First-principles data

When Ca impurity in IrSi (space group Pnma, orthorhombic) (rich limits set by the pure elements or spontaneous vacancies, ignoring other compounds) is calculated with PBEsol on r²SCAN geometries (remark: the same calculation in r2SCAN missed its lab check; may not be converged with the cell's size; this route is in doubt), the equilibrium activation energy of diffusion by Si vacancies, from its most stable site (Ir-rich) is 2.72 eV and the equilibrium activation energy of diffusion by Si vacancies, from its most stable site (Si-rich) is 6.57 eV.

We ran RPBE on r²SCAN geometries on Li impurity in TiSi$_2$ (space group Cmcm, orthorhombic) (rich limits set by the pure elements or spontaneous vacancies, ignoring other compounds) (remark: the same calculation in r2SCAN missed its lab check) and found that its equilibrium activation energy of diffusion by Si vacancies, from its most stable site (Ti-rich) is 0.90 eV and its equilibrium activation energy of diffusion by Si vacancies, from its most stable site (Si-rich) is 1.59 eV.

We ran optB86b-vdW on r²SCAN geometries on Na impurity in RuSi (space group Pm$\bar{3}$m, cubic) (rich limits set by the pure elements or spontaneous vacancies, ignoring other compounds) (remark: the same calculation in r2SCAN missed its lab check; may not be converged with the cell's size; this route is in doubt) and found that its equilibrium activation energy of diffusion by Si vacancies, from its most stable site (Ru-rich) is 2.50 eV and its equilibrium activation energy of diffusion by Si vacancies, from its most stable site (Si-rich) is 3.10 eV.

When In impurity in TaSi$_2$ (space group P6$_2$22, hexagonal) (rich limits set by the pure elements or spontaneous vacancies, ignoring other compounds) is calculated with r²SCAN (remark: this method missed its lab check), the equilibrium activation energy of diffusion by Si vacancies, from its most stable site (Ta-rich) is 2.06 eV and the equilibrium activation energy of diffusion by Si vacancies, from its most stable site (Si-rich) is 2.75 eV.